Simulation summary

According to PBEsol ΔSCF on r2SCAN+rVV10 geometries, an O atom (bonded to C) of gaseous benzaldehyde (isolated molecule) has an O 1s XPS binding energy on the vacuum scale with single-line experimental calibration of 537.50 eV and an O 1s CLS relative to O coordinated to 2 H in an isolated H2O molecule of -2.40 eV.
At the PBEsol ΔSCF on r2SCAN+rVV10 geometries level, a surface O atom (bonded to Si, and to Ga of the adsorbate; 0.3 Å below the adsorbate-free surface's top heavy atom) beside the adsorbed product of the step Ga-O-H* + Hf(NMe2)4 → Ga-O-Hf(NMe2)3* + HNMe2 (earlier: GaMe3 binds at O-H and loses Me as CH4, then H2O replaces the grafted group's Me with OH, releasing CH4 (twice)) on hydroxylated α-cristobalite SiO2(101) (single silanols, 4.9 OH/nm²) (adsorption density 0.61 nm⁻²) (remark: its lab check passed, but had no case like this; the product may have lower forms) shows an O 1s binding energy (referenced to the vacuum level of the adsorbate-free surface, calibrated to one measured line) of 536.91 eV and an O 1s chemical shift referenced to the substrate's own O 1s line of -1.03 eV.
At the PBEsol ΔSCF on r2SCAN+rVV10 geometries level, a surface O atom (bonded to 2 Hf; 0.3 Å below the surface's top heavy atom; one of 8 alike) of bare monoclinic HfO2(001) (remark: its lab check passed, but had no case like this; the surface is metastable, as it has a lower form) shows an O 1s XPS binding energy on the vacuum scale with single-line experimental calibration of 535.28 eV and an O 1s chemical shift referenced to the substrate's own O 1s line of -0.90 eV.
According to PBEsol ΔSCF on r2SCAN+rVV10 geometries, an O atom (in O4Ru; bonded to Ru, and to 2 Si of the surface; O-Ru 2.26 Å, O-surface Si 1.65 to 1.72 Å; one of 2 alike) of reacted RuO4 (split into Ru (on Si) and 4 × O (on Si)) on Si(100)-(2×1), with one Cl on each dimer atom (coverage 0.85 per nm²) (remark: its lab check passed, but had no case like this; other products may be lower; less sure, as electrons probably drifted into a level that the hole pulls down) has an O 1s binding energy (referenced to the vacuum level of the adsorbate-free surface, calibrated to one measured line) of 537.40 eV.